First-principles data

HSE06 on r2SCAN geometries run on a-In–Ga–Zn–O with cation ratio In:Ga:Zn = 1:2:1, Ga atom (bonded to 5 O; 3.50 Å from the defect) at interstitial H (charge -1; as a hydroxyl; nearest metals Ga at 2.4 Å, Ga at 2.5 Å, In at 3.1 Å, Ga at 3.3 Å and Ga at 3.3 Å) (remark: such values missed their lab check; a learned potential made the glass; metals trap two of the electrons, and in HSE06 such forms are almost never as stable as charge +1; includes a lasting rearrangement of the glass) finished: ⁷¹Ga quadrupole coupling C_Q (eQV_zz/h) = -9.0 MHz
PW6B95-D3(BJ)//ωB97X-D3(BJ) run on reaction intermediate of TaCl5 + In(CH3)3 → Ta(CH3)Cl4 + In(CH3)2Cl (ligand exchange, gas phase), singlet, not on the pathway, new bonds present alongside those to be cleaved (remark: not checked against measurements) finished: enthalpy change from the free reactants at 298 K = -69.4 kJ mol⁻¹